r2SCAN+rVV10 predicts that LiBe2(BO3)F2 in Ccc2 has a density ρ of 1.77 g/cm^3, an energy relative to competing phases of 47 meV/atom and an E_coh of 5.91 eV/atom.
r²SCAN gives RbPt3Al4 in P4/mmm an enthalpy of formation of -0.7 eV/atom.
r²SCAN predicts that BiInMoO6 in #29 (remark: without LO-TO splitting) has a top zone-centre optical mode of 914 cm-1.
r²SCAN gives LiMnSb in #129 a density ρ of 4.84 g/cm^3, an energy relative to competing phases of -77 meV/atom and an E_coh of 2.97 eV/atom.